Nb(CH3)(ads) + H(ads) → Nb(ads) + CH4(ads) on Si-terminated NbSi2(10-12) by RPBE//rev-vdW-DF2 (remark: the surface itself rearranges; the saddle is only one stage's, and another may be higher; DFT didn't follow the whole path) -> E_act vs. separately adsorbed reactants 1.04 eV